Calculated properties

## Co₃Hf₂Si (P6₃/mmc, No. 194)
the learned potential PET-OMATPES, at its own relaxed structure and not DFT's results
volume in a learned potential, at its own relaxed structure: 13.28 Å³ per atom
formation energy in a learned potential, at its own relaxed structures: -0.543 eV per atom
energy above rivals in a learned potential, at its own relaxed structures: 33 meV per atom